First-principles data

## hexagonal gallium mononitride, Sb on the N site, charge +1, spin 1/2, about C1 symmetry, nucleus: Ga with 4 N at 1.92 to 1.95 Å, 4.98 Å from the atom with the most spin
DD-PBE0 on HSE06 geometries results
e²qQ/h for ⁶⁹Ga: -8.66 MHz
net unpaired spin inside the atomic Voronoi polyhedron: 0.006 electrons

## β-Ga2O3 [C2/m], Mn on Ga's site, charge +1, spin 3/2, on the Ga site with 6 O at a mean 2.00 Å, about Cs symmetry, nucleus: Ga with 4 O at 1.82 to 1.87 Å, 3.35 Å from the atom with the most spin, mean of 2 alike
PBEsol on HSE06 geometries results
e²qQ/h for ⁶⁹Ga: 16.9 MHz
net unpaired spin inside the atomic Voronoi polyhedron: 0.005 electrons

## InGaZnO4 [P2/m], Ga on Zn's site next to a vacancy of In, Ga and Zn ordered in rows, charge -1, spin 1/2, on the In site with 6 O at a mean 2.19 Å, about Cs symmetry, nucleus: Ga with 4 O at 1.81 to 1.90 Å, part of the defect, 5.72 Å from the atom with the most spin
HSE06 results
e²qQ/h for ⁶⁹Ga: -12.8 MHz
asymmetry of the EFG tensor: 0.45
net unpaired spin inside the atomic Voronoi polyhedron: 0.000 electrons